Calculated properties

compound, symmetry, case, functional, density of states N(E) averaged over approximately EF ± 0.4 eV [states/eV per atom]
tetragonal intermetallic Y₂Pt₄NiAl₃, No. 115, "neutral Pt vacancy (site 3 of 3), periodic cell with 30 atoms", r²SCAN, 0.487
tetragonal hafnium titanium antimonide (HfTiSb), No. 129, "neutral Hf vacancy, periodic cell with 24 atoms", r²SCAN, 0.683